DFT results

Formula, Space group, System, Method, Remark, Result
Y2Ga2Ge2N, "I4/mmm, tetragonal", at 5 GPa, r²SCAN, -, density of states within about 0.2 eV of the Fermi level 0.334 states/eV per atom
ZrFeNi6, "P4/mmm, tetragonal", -, AM05, -, net magnetic moment 0.56 μB per atom
Mg2LaAs2, "P-3m1, trigonal", under biaxial strain of +4.5% in the (0001) plane, GGA-PBEsol, doubtful, energy relative to the unstrained cell 29.13 meV/atom
TiSn4S10, "P-3m1, trigonal", -, rev-vdW-DF2, -, density 4.196 g/cm³; mean distance to the nearest neighbour 2.560 Å; lattice constant a 3.634 Å; lattice constant c 29.17 Å; mean distance from the Ti site to its 6 nearest neighbours 2.479 Å